Compound; Space group; Case; Functional; Remark; Result
CdSnO3; Pnma; +2.25% uniaxial strain along [010]; r2SCAN meta-GGA; -; "longest Cd–neighbour distance in the first coordination sphere 2.876 angstrom; strain averaged over the two transverse directions -0.588 %"
Fe2Pt3Ni3; Cmmm; -; MACE-MPA-0 (machine-learned potential); without LO-TO splitting; highest optical phonon frequency at Γ 219 1/cm